Simulation summary

Crystal, Space group, Method, Average distance between Ca and its 8 nearest neighbours [Å], Average distance between Sr and its 8 nearest neighbours [Å]
Bi3CaSr, "C2/c, #15", DFT (PBEsol), 3.439, 3.452